Calculated properties

Formula & Space group & Method & Remark & Alloy formation energy referenced to the P63/mmc phases of magnesium and calcium [meV atom⁻¹] \\
\hline
MgCa & Cmmm & DFT-PBEsol & doubtful: the cell and its end members may not have kept one structure & -88.80 \\